{"compound": "monoclinic Ba12Lu22AgScO48", "space_group": "Pm, no. 6", "method": "r²SCAN", "magnetization M [Bohr magnetons per atom]": 0.00}
{"compound": "BiTa3O9", "space_group": "P21/m", "method": "HSE06", "magnetization M [Bohr magnetons per atom]": 0.00}
{"compound": "trigonal Y7As3Se6", "space_group": "P-31m, no. 162", "method": "r²SCAN", "magnetization M [Bohr magnetons per atom]": 0.00}
{"compound": "tetragonal MgAs2O6", "space_group": "P4_2/mnm, no. 136", "method": "r²SCAN", "magnetization M [Bohr magnetons per atom]": 0.00}
{"compound": "AgVO3", "space_group": "Cmcm", "method": "r²SCAN", "magnetization M [Bohr magnetons per atom]": 0.00}
{"compound": "tetragonal HfSiTe (hafnium silicon telluride)", "space_group": "P4/nmm, no. 129", "method": "r2SCAN+D4", "magnetization M [Bohr magnetons per atom]": 0.00}
{"compound": "tetragonal scandium silver antimonide (Sc5Ag2Sb)", "space_group": "I4/mcm, no. 140", "method": "r2SCAN+rVV10", "magnetization M [Bohr magnetons per atom]": 0.00}
{"compound": "TlAgZn14S16", "space_group": "Cm", "method": "r2SCANh", "magnetization M [Bohr magnetons per atom]": 0.00}
{"compound": "monoclinic CsSc5Hf2Se6S6", "space_group": "C2/m, no. 12", "method": "r2SCAN+rVV10", "magnetization M [Bohr magnetons per atom]": 0.00}
{"compound": "rhombohedral nickel zirconium tungsten oxide (NiZrW3O12)", "space_group": "R-3, no. 148", "method": "HSE06", "remark": "the magnetic order is undecided", "magnetization M [Bohr magnetons per atom]": 0.12}
{"compound": "tetragonal sodium yttrium osmium silicide (NaYOs3Si3)", "space_group": "P4/nmm, no. 129", "method": "r²SCAN", "magnetization M [Bohr magnetons per atom]": 0.00}
{"compound": "trigonal calcium gold aluminum fluoride (CaAuAlF10)", "space_group": "P3, no. 143", "method": "r2SCAN+rVV10", "magnetization M [Bohr magnetons per atom]": 0.00}
{"compound": "rhombohedral actinium palladium silicide (Ac2Pd6Si)", "space_group": "R-3m, no. 166", "method": "r²SCAN", "magnetization M [Bohr magnetons per atom]": 0.00}
{"compound": "rhombohedral CdZr3Se3S4", "space_group": "R-3, no. 148", "method": "r2SCAN+rVV10", "magnetization M [Bohr magnetons per atom]": 0.00}
{"compound": "rhombohedral manganese indium chloride (Mn3In2Cl8)", "space_group": "R-3m, no. 166", "method": "r2SCAN+rVV10", "magnetization M [Bohr magnetons per atom]": 0.00}
{"compound": "monoclinic Zr4BN", "space_group": "C2/m, no. 12", "method": "r²SCAN", "magnetization M [Bohr magnetons per atom]": 0.00}
{"compound": "tetragonal cobalt rhodium silicide (Co5Rh6Si)", "space_group": "P4/mmm, no. 123", "method": "r²SCAN", "magnetization M [Bohr magnetons per atom]": 1.31}
{"compound": "monoclinic Sc3CO2", "space_group": "C2/m, no. 12", "method": "PBEsol", "magnetization M [Bohr magnetons per atom]": 0.00}
{"compound": "tetragonal niobium thallium telluride (Nb5Tl2Te2)", "space_group": "I4/mmm, no. 139", "method": "PBEsol", "magnetization M [Bohr magnetons per atom]": 0.00}
{"compound": "(CPSF6)(C2PF6)(C2SF6)14", "space_group": "P1", "method": "r2SCAN+rVV10", "magnetization M [Bohr magnetons per atom]": 0.00}
{"compound": "hexagonal zirconium manganese germanide (ZrMn6Ge6)", "space_group": "P6/mmm, no. 191", "method": "r²SCAN", "magnetization M [Bohr magnetons per atom]": 0.00}
{"compound": "Ge5S6", "space_group": "F-43m", "method": "HSE06", "magnetization M [Bohr magnetons per atom]": 0.00}
{"compound": "triclinic K2PbSnBr2Cl4", "space_group": "P1, no. 1", "method": "r2SCAN+rVV10", "magnetization M [Bohr magnetons per atom]": 0.00}
{"compound": "cubic YSi (yttrium monosilicide)", "space_group": "Fm-3m, no. 225", "method": "r2SCAN+rVV10", "magnetization M [Bohr magnetons per atom]": 0.00}
{"compound": "Cs2SiF6", "space_group": "Fm-3m", "method": "r2SCAN+rVV10", "magnetization M [Bohr magnetons per atom]": 0.00}
{"compound": "monoclinic ordered BeGe0.5Si0.5As2", "space_group": "Cc, no. 9", "method": "r2SCAN+rVV10", "magnetization M [Bohr magnetons per atom]": 0.00}
{"compound": "Nb5H4S2", "space_group": "I4/mmm", "method": "PBEsol", "magnetization M [Bohr magnetons per atom]": 0.00}
{"compound": "tetragonal intermetallic LuZrSn", "space_group": "P4/nmm, no. 129", "method": "r²SCAN", "magnetization M [Bohr magnetons per atom]": 0.00}
{"compound": "La17GdO24Cl6", "space_group": "P2/m", "method": "r²SCAN", "remark": "the magnetic order is undecided", "magnetization M [Bohr magnetons per atom]": 0.15}
{"compound": "Ti2Ru3Ga2", "space_group": "I4/mmm", "method": "SCAN", "magnetization M [Bohr magnetons per atom]": 0.00}
{"compound": "orthorhombic (NH4)2InCl5·H2O", "space_group": "Pnma, no. 62", "method": "r2SCAN+rVV10", "magnetization M [Bohr magnetons per atom]": 0.00}
{"compound": "hexagonal Ti5Si3 (pentatitanium trisilicide)", "space_group": "P6_3/mcm, no. 193", "method": "PBEsol", "magnetization M [Bohr magnetons per atom]": 0.00}